* cubic TaRuAs (#216), biaxial ε_∥ = +1.5%, (111) plane: B3PW91 calculated VBM–CBM gap 1.6 eV